## O vacancy near the interface of amorphous Al2O3 on monolayer MoS2, interface 1, depth 6.2 Å into a-Al2O3, 3 aluminum neighbors
HSE06+D3(BJ) results
remark: one site in one model; shallow levels aren't counted; a nearby site is lower; a lower state of another sort isn't counted; includes a wider rearrangement of the stack; a lower structure may be missing
charge state stable throughout the bandgap of single-layer MoS2: 2 e